formula & space group & method & result \\
\hline
AuAlS$_2$ & R$\bar{3}$m, #166 & DFT (r2SCAN) & hole effective mass in the ab plane 0.67 m₀; m$_h$* along c 0.65 m₀ \\
C$_{13}$H$_{13}$NO & P$\bar{1}$, #2 & r2SCAN+rVV10 & electron density-of-states effective mass 3.5 m₀; N$_C$ (300 K) 1.6e+20 cm⁻³; CB1–CB2 separation 0.02 eV; effective hole mass 4.2 m₀; hole DOS mass m$_{dh}$ 6.2 m₀; N$_V$ (300 K) 3.9e+20 cm⁻³ \\